{"formula": "HgZnS2", "sg": "P3m1", "xc": "PET-OMat-S (machine-learned potential)", "bulk modulus K [GPa]": 58}